With r²SCAN+rVV10, we obtain for the (01-1) surface of C2H7GdO8S (space group #2) (top layer O, then H, from the bulk band edges) an electron affinity of 2.87 eV.
Calculations on the (20-1) surface of PdAg2P2O7 (space group #15) (top layer half a layer of PdO2, then O, from the bulk band edges) with hybrid DFT (HSE06) yield an ionization potential (IP) of 8.08 eV.
Calculations on the samarium cobalt scandium oxide Sm2CoScO6 (space group #14) with r²SCAN+U yield a formation energy per atom of -3.23 eV atom⁻¹.
With DFT (r2SCAN), we obtain for a neutral Si vacancy in Al2Ca4Si2O11 (space group #5) (Si-rich) an energy of formation of 12.50 eV.
With DFT (r2SCAN), we obtain for the (101) surface of Sr2GaNbO6 (space group I4/m) (ending in half a plane of Ga over O, from the bulk band edges) an electron affinity of 1.24 eV.
Calculations on the (101) surface of holmium osmium silicide HoOs2Si2 (space group #139) (top layer half a layer of Ho, then Os) with DFT (r2SCAN) yield an E_surf of 2.60 J/m².
With DFT (r2SCAN), we obtain for a complex of C at the S position and C at the S position in 2H-molybdenum disulphide an ε(−/0) − Ev of 0.23 eV and an ε(2−/−) − Ev of 0.67 eV.
With DFT (r2SCAN), we obtain for the (111) surface of intermetallic Pd2TiIn (space group #225) (top layer half a layer of In, then Pd) an In surface-atom displacement along the outward normal, referenced to the slab center of -0.13 Å.
With r²SCAN with HSE06 band edges, we obtain for an In vacancy in wolframite indium tantalate (in the growth that favours it most) (remark: further charges may be stable) a defect formation energy at mid-gap of 2.83 eV.
With DFT (r2SCAN), we obtain for a self-trapped electron polaron in yttrium scandium nitride YSc5N6 (space group #12) (remark: no self-trapped carrier was found) a polaron stabilization energy of 0.00 eV.
With r²SCAN with HSE06 band edges, we obtain for Li at the Zn position in defect chalcopyrite zinc aluminum selenide (remark: further charges may be stable) an ε(−/0) − Ev of 0.76 eV and an Ec − ε(−/0) of 2.54 eV.
Calculations on the (001) surface of Ti2CrRh (space group P4/mmm) (ending in Ti over Cr and, on the other side, ending in Rh over Ti) with DFT (r2SCAN) yield a mean surface energy γ of 2.37 J/m² and an average of the principal surface stresses (mean of both faces, tension positive) of 0.6 N/m.
With DD-RSH-CAM, we obtain for F at the S position in rock salt lead(II) sulfide (remark: further charges may be stable) an ε(0/+) − Ev of 0.57 eV and an Ec − ε(0/+) of 0.00 eV.
With r²SCAN+rVV10, we obtain for NbIrSe4 (space group Cm) an exfoliation energy per unit area of 22.4 meV/Å², an energy per atom required to isolate a layer from the bulk of 79 meV atom⁻¹ and a vacuum potential jump across the isolated layer of 0.06 eV.
Calculations on the (111) surface of Ga2SrB2O7 (space group #63) (top layer half a layer of O, then GaB, O, half a layer of O and O) with DFT (r2SCAN) yield an O surface-atom displacement along the outward normal, referenced to the slab center of 0.31 Å.
Calculations on the (012) surface of C9H10AgNO2 (space group #4) (top layer H (out of CNH3), then CH2 (out of Ag2C3H2), half a layer of C, 2 C, CH3 (out of CH4), CH, 2 H (out of CH2), O, 2 H, CNH2 (out of CNH3) and CH, from the bulk band edges) with r²SCAN+rVV10 yield an electron affinity of 1.68 eV.
Calculations on the (100) surface of strontium gold indium germanide Sr2Au3InGe4 (space group #115) (top layer SrAu2Ge2, then SrAuInGe2) with DFT (r2SCAN) yield an electron work function of 3.91 eV.
Calculations on a random alloy of Al0.867B0.133N (space group P63mc) with hybrid DFT (HSE06) yield a K-point conduction-band edge measured from the valence-band top of 6.18 eV.
Calculations on the (10-12) surface of CrB2 (space group P63/mmc) (ending in Cr over B) with DFT (r2SCAN) yield an E_surf of 2.67 J/m².
Calculations on an interstitial H atom in zinc palladium fluoride ZnPdF6 (space group #148) (in the growth that favours it most) with r²SCAN with HSE06 band edges yield a formation energy E_f of the defect with charge +1 for a Fermi level at the top of the valence band of -1.49 eV, a formation energy E_f of the defect with charge 0 for a Fermi level at the top of the valence band of 1.13 eV and a formation energy E_f of the defect with charge -1 for a Fermi level at the top of the valence band of 4.26 eV.
Calculations on the (100) surface of Sc3P2 (space group Pnma) (ending in Sc over P and Sc) with DFT (r2SCAN) yield a mean of the two principal surface stresses (tension positive) of 1.1 N/m.
With DFT (r2SCAN), we obtain for the (100) surface of Nb5Si3 (pentaniobium trisilicide) (space group #140) (top layer Nb, then Si) an E_surf of 2.65 J/m².
With r²SCAN+rVV10 with HSE06 band edges, we obtain for antisite S on the Bi sublattice in Bi2OS2 (space group #129) (site 2c at 0.25 0.25 0.63, in the growth that favours it most) a formation energy E_f of the defect with charge +1 for a Fermi level at the top of the valence band of 1.37 eV, a formation energy E_f of the defect with charge 0 for a Fermi level at the top of the valence band of 1.81 eV and a formation energy E_f of the defect with charge -1 for a Fermi level at the top of the valence band of 2.58 eV.
Calculations on a F vacancy in Sb3O4F (space group #14) with r²SCAN with HSE06 band edges yield a no. of unpaired electrons for defect charge +1 of 0.00, a no. of unpaired electrons for defect charge 0 of 1 and a no. of unpaired electrons for defect charge -1 of 0.00.
With hybrid DFT (HSE06), we obtain for N on O's site next to a vacancy of O in theta-Al2O3 (space group C2/m) an E_bind ((N_O-V_O)^{3+} from N_O^{+} + V_O^{2+}, positive = bound) of -0.92 eV, an E_bind ((N_O-V_O)^{+} from N_O^{-} + V_O^{2+}, positive = bound) of 1.56 eV and an E_bind ((N_O-V_O)^{-} from N_O^{-} + V_O^{0}, positive = bound) of 0.23 eV.
Calculations on the (101) surface of Cd3SiO5 (tricadmium silicate) (space group #129) (top layer half a layer of Cd, then 2 O) with DFT (r2SCAN) yield a computed E_gap at the surface of 1.29 eV.
With hybrid DFT (HSE06), we obtain for Si at the Al position in copper indium aluminum sulfide Cu2InAlS4 (space group #121) (remark: further charges may be stable) an ε(0/+) − Ev of 1.73 eV and an Ec − ε(0/+) of 0.03 eV.
Calculations on a neutral Si vacancy in Y5Si3 (space group P63/mcm) (Si-rich) with DFT (r2SCAN) yield an energy of formation of 3.16 eV.
Calculations on the (11-21) surface of intermetallic PrPdSn (space group #189) (top layer PdSn, then Pr and, on the other side, top layer 2 Pd, then 2 Pr) with DFT (r2SCAN) yield a mean surface energy γ of 1.02 J/m² and an average of the principal surface stresses (mean of both faces, tension positive) of 1.4 N/m.
With r²SCAN with HSE06 band edges, we obtain for Li at the Mg position in cubic magnesium nitride (remark: further charges may be stable) a no-phonon line energy for electron trapping by the defect in charge state 0 of 1.88 eV, a structural relaxation energy after a defect of charge 0 captures an electron of 0.47 eV, a mean phonon energy ħω for electron capture at q = 0 of 62 meV, a lower limit on the Huang–Rhys factor for electron capture by a center of charge 0 of 7.5, a classical barrier for nonradiative electron capture in the 0 charge state of 1.07 eV and a luminescence band maximum for radiative capture of an electron by the defect with charge 0 of 1.41 eV.
With r²SCAN with HSE06 band edges, we obtain for an interstitial H atom in Ca4GeN4 (space group #14) an ε(−/+) − Ev of 1.68 eV and an Ec − ε(−/+) of 0.78 eV.
Calculations on a native O interstitial in ilmenite-type calcium tin oxide with r²SCAN with HSE06 band edges (remark: further charges may be stable) yield an ε(2−/−) − Ev of 3.33 eV and an Ec − ε(2−/−) of 1.46 eV.